Simulation summary

Zn2GeSe3 [P3m1, no. 156] was studied in DFT (LDA), where its heat of formation equals -0.39 eV atom⁻¹.

Within MACE-MPA-0 (machine-learned potential), Sn2PbZrO6 [Fm-3m, no. 225] is found to have a heat of formation of -1.64 eV atom⁻¹.

Within DFT-PBE, aluminum niobate [P-4m2, no. 115] (remark: doubtful: it includes the strain energy of another functional's geometry) is found to have a heat of formation of -2.58 eV atom⁻¹.

K4CaNi3F12 [Cmmm, no. 65] was studied in PBE+U, where its heat of formation equals -2.92 eV atom⁻¹.